Calculated properties

## amorphous In-Ga oxide (In:Ga = 3:1), O atom (bonded to 3 In at 2.05 to 2.08 Å), defect-free, quenched sample 3
r2SCAN meta-GGA results
remark: such values missed their lab check; a learned potential made the glass
C_Q (e²qQ/h) of ¹⁷O: 5.15 MHz
EFG tensor asymmetry: 0.60

## hcp Ru(0001) with an ordered adlayer of one O atom per primitive surface cell, primitive surface cell
r2SCAN meta-GGA results
remark: not checked against measurements; the layer's order was imposed; the layer has no moiré or disorder to scatter from
R_inter (fraction of electrons reflected into another band): 0.07

## In2O3 in the amorphous phase, O atom (bonded to 4 In; 2.60 Å from the defect) at interstitial H (charge -1; as H on metal; nearest metals In at 1.9 Å, In at 2.0 Å, In at 2.8 Å, In at 2.8 Å and In at 3.3 Å)
r2SCAN meta-GGA results
remark: such values missed their lab check; a learned potential made the glass; usually not the lowest form at this charge
C_Q (e²qQ/h) of ¹⁷O: -2.04 MHz
EFG tensor asymmetry: 0.67

## gamma-InSe, aluminum in an interstitial position (Al_i), chemical potentials referenced to the elemental phases
r2SCAN+rVV10 with HSE06 band edges results
remark: a lower state may be missing; the guest may have taken a host atom's site; not checked against measurements
ΔHf (EF = E_VBM + Eg/2): 0.59 eV
stable charge state q at midgap EF: 1 e